First-principles data

When an O vacancy near the interface of an amorphous Al<sub>2</sub>O<sub>3</sub> layer on a WSe<sub>2</sub> monolayer (2.1 Å from interface 1 in a-Al<sub>2</sub>O<sub>3</sub>, coordinated by 3 Al) is calculated with HISS (remark: one site in one model; one charge is only metastable; not converged with the cell's size; a lower structure may be missing; the same calculation in HSE06 missed its lab check), the E(+2/+1) − E<sub>v</sub>, 1L-WSe<sub>2</sub> is 2.28 eV and the E(+2/0) − E<sub>v</sub>, 1L-WSe<sub>2</sub> is 1.89 eV.
When W_Hf near the interface of monolayer WSe<sub>2</sub> capped with amorphous HfO<sub>2</sub> (1.8 Å from interface 1 in a-HfO<sub>2</sub>, coordinated by 5 O) is calculated with HSE06+D3(BJ) (remark: one site in one model; one charge is only metastable; includes a wider rearrangement of the stack; not converged with the cell's size; this method missed its lab check), the E(0/-1) − E<sub>v</sub>, 1L-WSe<sub>2</sub> is 1.83 eV, the trap depth ε(0/-1) below the monolayer WSe<sub>2</sub> CBM is -0.08 eV, the E(0/-1) − E<sub>V</sub>, with E<sub>V</sub> of amorphous HfO<sub>2</sub> is 4.19 eV, the (0/-1) charge transition level below the CBM of amorphous HfO<sub>2</sub> is 1.37 eV, the E(0/-2) − E<sub>v</sub>, 1L-WSe<sub>2</sub> is 1.79 eV and the trap depth ε(0/-2) below the monolayer WSe<sub>2</sub> CBM is -0.04 eV.